Calculated properties

Calculations on the gas-phase ion-pair formation e⁻ + Co(NMe2)2 → Co(NMe2)⁻ + NMe2⁺ (rearranged) + e⁻ with r²SCAN-D4//ωB97X-D3(BJ) (remark: not checked against measurements) yield a thermochemical threshold at 0 K of 7.94 eV.

With r²SCAN-D4//ωB97X-D3(BJ), we obtain for the gas-phase dissociative ionization e⁻ + Co(CO)(NO)(thf) → Co(CO)(NO)⁺ + THF + 2 e⁻ (thf: tetrahydrofuran) (remark: not checked against measurements) a thermochemical threshold at 0 K of 9.01 eV.

Calculations on the gas-phase dissociative electron attachment e⁻ + TeH(NEt2) → Te(NEt2) + H⁻ with B2GP-PLYP-D3(BJ)//ωB97X-D3(BJ) (remark: not checked against measurements) yield a thermochemical threshold at 0 K of 1.86 eV.

With CCSD(T)//ωB97X-D3(BJ), we obtain for the gas-phase EI fragmentation In(SiCl3)Cl2 + e⁻ → [In(SiCl3)Cl]⁺ + Cl + 2e⁻ (remark: not checked against measurements) a thermochemical threshold at 0 K of 10.89 eV.

Calculations on the gas-phase dissociative ionization e⁻ + Pd(NH2)(hfac) → Pd(NH2)⁺ + hfac + 2 e⁻ (hfac: hexafluoroacetylacetonato) with B2GP-PLYP-D3(BJ)//ωB97X-D3(BJ) (remark: not checked against measurements) yield a thermochemical threshold at 0 K of 11.25 eV.

Calculations on the gas-phase dissociative electron attachment e⁻ + CrO2(OH)(OtBu) → CrO2(OtBu)⁻ + OH with r²SCAN-D4//ωB97X-D3(BJ) (remark: not checked against measurements; the double hybrid and the other functionals disagree) yield a thermochemical threshold at 0 K of 1.62 eV.

With CCSD(T)//ωB97X-D3(BJ), we obtain for the gas-phase dissociative ionization e⁻ + C2F5CH2OH → C2F5⁺ + CH2OH + 2 e⁻ (parent molecule: 2,2,3,3,3-pentafluoro-1-propanol) a thermochemical threshold at 0 K of 13.24 eV.

With PBE0-D3(BJ)//ωB97X-D3(BJ), we obtain for the gas-phase ion-pair formation e⁻ + GeF(hmds) → Ge(hmds)⁺ + F⁻ + e⁻ (hmds: bis(trimethylsilyl)amido) (remark: not checked against measurements) a thermochemical threshold at 0 K of 7.83 eV.

With PBE0-D3(BJ)//ωB97X-D3(BJ), we obtain for the gas-phase dissociative ionization e⁻ + Zr(NHMe)(NMe2)3 → Zr(NMe2)3⁺ + NHMe + 2 e⁻ (remark: not checked against measurements) a thermochemical threshold at 0 K of 8.98 eV.

Calculations on the gas-phase dissociative ionization e⁻ + Mo(NtBu)Br → Mo(NtBu)⁺ + Br + 2 e⁻ with CCSD(T)//ωB97X-D3(BJ) (remark: not checked against measurements; some of this molecule's thresholds have a large triples correction) yield a thermochemical threshold at 0 K of 10.38 eV.

Calculations on the gas-phase dissociative electron attachment e⁻ + VCl3(NHtBu) → VCl3 + NHtBu⁻ with B2GP-PLYP-D3(BJ)//ωB97X-D3(BJ) (remark: not checked against measurements; spin-contaminated) yield a thermochemical threshold at 0 K of 1.81 eV.

Calculations on the gas-phase dissociative electron attachment e⁻ + SbMe2(NiPr2) → SbMe(NiPr2) + CH3⁻ with PBE0-D3(BJ)//ωB97X-D3(BJ) (remark: not checked against measurements) yield a thermochemical threshold at 0 K of 2.47 eV.

With B2GP-PLYP-D3(BJ)//ωB97X-D3(BJ), we obtain for the gas-phase dissociative ionization e⁻ + TeCl(OSiMe3) → Te(OSiMe3) + Cl⁺ + 2 e⁻ (remark: not checked against measurements) a thermochemical threshold at 0 K of 15.53 eV.

Calculations on the gas-phase ion-pair formation e⁻ + MnCp(C2Me2)(CO) → MnCp(C2Me2)⁻ + CO⁺ + e⁻ (C2Me2: 2-butyne) with PBE0-D3(BJ)//ωB97X-D3(BJ) (remark: not checked against measurements; a ground state's spin is unsure) yield a thermochemical threshold at 0 K of 14.49 eV.

With r²SCAN-D4//ωB97X-D3(BJ), we obtain for the gas-phase dissociative ionization e⁻ + LaH(iPr)2 → LaH(iPr)⁺ + iPr + 2 e⁻ (remark: not checked against measurements) a thermochemical threshold at 0 K of 7.26 eV.

With CCSD(T)//ωB97X-D3(BJ), we obtain for the electron-attachment-induced cleavage of vapor-phase WCl4Br into neutral WCl3Br and the atomic chlorine anion (remark: not checked against measurements; some of this molecule's thresholds have a large triples correction) a thermochemical threshold at 0 K of -0.81 eV.

With CCSD(T)//ωB97X-D3(BJ), we obtain for the gas-phase dissociative electron attachment e⁻ + AcOtBu → CH3C(O)OC(CH3)2 + CH3⁻ (parent molecule: tert-butyl acetate) (remark: not checked against measurements) a thermochemical threshold at 0 K of 3.72 eV.

With CCSD(T)//ωB97X-D3(BJ), we obtain for the gas-phase dissociative ionization e⁻ + ScCl2(NMe2) → ScCl2⁺ + NMe2 + 2 e⁻ (remark: not checked against measurements) a thermochemical threshold at 0 K of 11.24 eV.

Calculations on gas-phase electron-impact dissociative ionization of WF6·THF to WF6⁺ + neutral THF, with 2 electrons outgoing (thf: tetrahydrofuran) with ωB97M-V//ωB97X-D3(BJ) (remark: not checked against measurements) yield a thermochemical threshold at 0 K of 14.07 eV.

With CCSD(T)//ωB97X-D3(BJ), we obtain for the gas-phase ion-pair formation e⁻ + TeMe(NiPr2) → Te(NiPr2)⁺ + CH3⁻ + e⁻ (remark: not checked against measurements; a ground state's spin is unsure) a thermochemical threshold at 0 K of 9.04 eV.

With ωB97M-V//ωB97X-D3(BJ), we obtain for TaCl4(hfac) + e⁻ → TaCl4 + hfac⁻ (gas-phase DEA) (hfac: hexafluoroacetylacetonato) (remark: not checked against measurements) a thermochemical threshold at 0 K of 0.12 eV.

With PBE0-D3(BJ)//ωB97X-D3(BJ), we obtain for the gas-phase dissociative ionization e⁻ + Ta(CH2SiMe3)Cl4 → TaCl4 + CH2SiMe3⁺ (rearranged) + 2 e⁻ (remark: not checked against measurements) a thermochemical threshold at 0 K of 8.97 eV.

With CCSD(T)//ωB97X-D3(BJ), we obtain for the gas-phase ion-pair formation e⁻ + PMe2(NEtMe) → PMe(NEtMe)⁺ + CH3⁻ + e⁻ (remark: not checked against measurements) a thermochemical threshold at 0 K of 8.97 eV.

Calculations on the gas-phase dissociative ionization e⁻ + La(NH2)(OiPr)2 → La(OiPr)2⁺ + NH2 + 2 e⁻ with ωB97M-V//ωB97X-D3(BJ) (remark: not checked against measurements) yield a thermochemical threshold at 0 K of 8.56 eV.

Calculations on the gas-phase dissociative ionization e⁻ + LaCl2(OEt) → LaCl2 + OEt⁺ (rearranged) + 2 e⁻ with r²SCAN-D4//ωB97X-D3(BJ) (remark: not checked against measurements) yield a thermochemical threshold at 0 K of 11.16 eV.

With CCSD(T)//ωB97X-D3(BJ), we obtain for the gas-phase dissociative electron attachment e⁻ + SnMe3(OMe) → SnMe3⁻ + OCH3 (remark: not checked against measurements) a thermochemical threshold at 0 K of 2.00 eV.

Calculations on the gas-phase dissociative electron attachment e⁻ + CoF(iPr-amd) → Co(iPr-amd)⁻ + F (iPr-amd: N,N'-diisopropylacetamidinato) with ωB97M-V//ωB97X-D3(BJ) (remark: not checked against measurements; a ground state's spin is unsure) yield a thermochemical threshold at 0 K of 5.22 eV.

Calculations on the gas-phase dissociative electron attachment e⁻ + Zr(NHMe)(NMe2)3 → Zr(NMe2)3⁻ + NHMe with PBE0-D3(BJ)//ωB97X-D3(BJ) (remark: not checked against measurements) yield a thermochemical threshold at 0 K of 3.76 eV.

With CCSD(T)//ωB97X-D3(BJ), we obtain for the gas-phase dissociative electron attachment e⁻ + AuMe3(PMe3) → AuMe2(PMe3)⁻ (as loosely held pieces) + CH3 (remark: not checked against measurements) a thermochemical threshold at 0 K of 0.40 eV.

With CCSD(T)//ωB97X-D3(BJ), we obtain for the gas-phase dissociative ionization e⁻ + Nb(OEt)2 → Nb(OEt) + OEt⁺ (rearranged) + 2 e⁻ (remark: not checked against measurements) a thermochemical threshold at 0 K of 11.70 eV.

With CCSD(T)//ωB97X-D3(BJ), we obtain for the gas-phase dissociative ionization e⁻ + MgCp(SiH3) → Mg(SiH3) + Cp⁺ + 2 e⁻ (remark: not checked against measurements) a thermochemical threshold at 0 K of 12.15 eV.

Calculations on the gas-phase dissociative electron attachment e⁻ + ScEt2(OH) → ScEt(OH) + C2H5⁻ with r²SCAN-D4//ωB97X-D3(BJ) (remark: not checked against measurements) yield a thermochemical threshold at 0 K of 3.07 eV.